Calculated properties

low-density amorphous InGaZnO₄ (5.53 g/cm³), H atom (of a hydroxyl; nearest O at 0.974 and 2.00 Å; its O has Zn at 1.96 Å (which has 5 O), Zn at 2.11 Å (5 O), In at 2.26 Å (5 O)) at interstitial H (charge +1; as a hydroxyl; nearest metals Zn at 2.3 Å, Zn at 2.4 Å, In at 2.5 Å, Ga at 2.7 Å and Ga at 3.4 Å) | HSE06 on r2SCAN geometries (remark: such values missed their lab check, which had only other elements; a learned potential made the glass) | quadrupolar coupling C_Q(²H) 0.274 MHz | asymmetry η_Q of the quadrupole coupling tensor 0.03